Calculated properties

Task: estimate the PET-OMat-S (machine-learned potential) result for ordered Sn0.25Ge0.25Si0.5P [I-4, tetragonal].
Answer: softest optical mode frequency at q = 0 (negative if unstable) 73.70 1/cm

Q: What does EAM (force field) give for B2 NiAl [Pm-3m, cubic] (uniaxial strain ∥ [111]: +1%)?
A: The softest optical mode frequency at q = 0 (negative if unstable) is 310.5 1/cm.

Task: estimate the optB88-vdW result for Li2RhGa [F-43m].
Answer: softest optical mode frequency at q = 0 (negative if unstable) 172.5 1/cm

Task: estimate the vdW-DF-C09 result for wurtzite AlSb [P6_3mc, hexagonal].
Answer: softest optical mode frequency at q = 0 (negative if unstable) 50.66 1/cm

Task: estimate the DFT-r2SCAN result for NaBiO2 [C2/c, monoclinic].
Answer: softest optical mode frequency at q = 0 (negative if unstable) 75.77 1/cm

Task: estimate the DFT (LDA) result for TiSnS4 [I-4] (-3% uniaxial strain along [001]).
Answer: softest optical mode frequency at q = 0 (negative if unstable) 77.58 1/cm

Q: What does DFT-r2SCAN give for Ru3Rh [Pm-3m, cubic]?
A: The softest optical mode frequency at q = 0 (negative if unstable) is 116.3 1/cm.

Task: estimate the DFT (LDA) result for ordered In0.5Ga0.5Sb [P3m1, trigonal].
Answer: softest optical mode frequency at q = 0 (negative if unstable) 32.95 1/cm

Q: What does rev-vdW-DF2 give for SiCl3 [C2/m, monoclinic] (shear strain of +2.25% between the [010] and [100] directions)?
A: The softest optical mode frequency at q = 0 (negative if unstable) is 27.28 1/cm.

Task: estimate the SevenNet-0 (machine-learned potential) result for AuNiIn [P6_3/mmc, hexagonal].
Answer: softest optical mode frequency at q = 0 (negative if unstable) -35.67 1/cm

Q: What does DFT-PBEsol give for Ba3NP [Pm-3m, cubic]?
A: The softest optical mode frequency at q = 0 (negative if unstable) is -196.1 1/cm.

Q: What does PET-OMat-S (machine-learned potential) give for NbWAl6 [P4/mmm] (at 8 GPa)?
A: The softest optical mode frequency at q = 0 (negative if unstable) is 122.6 1/cm.

Q: What does PBE+D3(BJ)-ATM give for argutite (GeO2) (+1% biaxial (001) strain at constant perpendicular cell length)?
A: The softest optical mode frequency at q = 0 (negative if unstable) is 152.7 1/cm.

Task: estimate the DFT-PBE result for LiCuIBr [R3m, rhombohedral].
Answer: softest optical mode frequency at q = 0 (negative if unstable) 31.45 1/cm

Task: estimate the revPBE result for Cd2HgTe3 [I-4m2].
Answer: softest optical mode frequency at q = 0 (negative if unstable) 23.73 1/cm

Task: estimate the DFT-PBEsol result for PbZnSSe [P4/mmm].
Answer: softest optical mode frequency at q = 0 (negative if unstable) -129.2 1/cm